DFT results

Compound  Symmetry  Case  Method  Remark  Result
CrFeCoRu  Pmm2, orthorhombic  superlattice period 2 + 2  PBEsol  doubtful  density 9.837 g/cm³; mean distance to the nearest neighbour 2.491 Å; lattice constant a 3.579 Å; lattice constant b 3.590 Å; lattice constant c 7.037 Å; mean distance from Fe to its 12 nearest neighbours 2.524 Å
alpha-ZrPt  -  -  PBEsol  -  density 12.73 g/cm³; mean distance to the nearest neighbour 2.755 Å; lattice constant a 3.386 Å; lattice constant b 10.31 Å; lattice constant c 4.278 Å; mean distance from Pt to its 9 nearest neighbours 2.827 Å
Rh2AlGa  R-3m  4 + 4 superlattice  r²SCAN  -  density 9.391 g/cm³; mean distance to the nearest neighbour 2.575 Å; lattice constant a 4.226 Å; lattice constant c 41.50 Å; mean distance from Al to its 8 nearest neighbours 2.583 Å; mean distance from Ga to its 8 nearest neighbours 2.597 Å
VRh  Cmmm, orthorhombic  -  r²SCAN  -  density 9.546 g/cm³; mean distance to the nearest neighbour 2.481 Å; lattice constant a 5.730 Å; lattice constant b 6.693 Å; lattice constant c 2.791 Å; mean distance from Rh to its 13 nearest neighbours 2.717 Å
ordered Rb$_{0.5}$K$_{0.5}$CuC$_2$  Pmmm, orthorhombic  superlattice period 2 + 2  HSE06  -  density 2.504 g/cm³; mean distance to the nearest neighbour 1.896 Å; lattice constant a 4.934 Å; lattice constant b 4.935 Å; lattice constant c 16.33 Å; mean distance from K to its 8 nearest neighbours 3.197 Å
Sn$_4$SPoTe$_2$  Fmm2, orthorhombic  -  r²SCAN  -  density 6.245 g/cm³; mean distance to the nearest neighbour 2.907 Å; lattice constant a 8.875 Å; lattice constant b 12.58 Å; lattice constant c 9.251 Å; mean distance from Sn to its nearest neighbour 2.835 Å
Ir$_3$Ge$_2$  P$\bar{3}$m1, trigonal  -  r²SCAN  -  density 15.60 g/cm³; mean distance to the nearest neighbour 2.471 Å; lattice constant a 4.084 Å; lattice constant c 5.319 Å; mean distance from Ge to its 8 nearest neighbours 2.557 Å
TaTiRu$_2$  Pccm, orthorhombic  superlattice period 2 + 2  r²SCAN  -  density 11.61 g/cm³; mean distance to the nearest neighbour 2.556 Å; lattice constant a 6.312 Å; lattice constant b 8.822 Å; lattice constant c 4.429 Å; mean distance from Ta to its 14 nearest neighbours 2.904 Å
Zr8Cu2AsP  P422  1 + 1 superlattice  r²SCAN  -  density 6.933 g/cm³; mean distance to the nearest neighbour 2.767 Å; lattice constant a 6.515 Å; lattice constant c 5.433 Å; mean distance from P to its 10 nearest neighbours 2.777 Å; mean distance from As to its 10 nearest neighbours 2.800 Å
Rh$_4$Co$_2$Al$_3$Pt$_3$  Cmmm, orthorhombic  superlattice period 2 + 2  PBEsol  -  density 12.40 g/cm³; mean distance to the nearest neighbour 2.549 Å; lattice constant a 3.955 Å; lattice constant b 11.85 Å; lattice constant c 13.66 Å; mean distance from Al to its 8 nearest neighbours 2.518 Å
YGa2Sb  P4/mmm  -  PBEsol  -  density 6.850 g/cm³; mean distance to the nearest neighbour 3.087 Å; lattice constant a 4.456 Å; lattice constant c 4.274 Å; mean distance from Y to its 12 nearest neighbours 3.108 Å
Zr$_2$CuAsP  P3m1, trigonal  superlattice period 2 + 2  r²SCAN  -  density 6.761 g/cm³; mean distance to the nearest neighbour 2.495 Å; lattice constant a 3.845 Å; lattice constant c 13.50 Å; mean distance from As to its 3 nearest neighbours 2.484 Å; mean distance from P to its 3 nearest neighbours 2.411 Å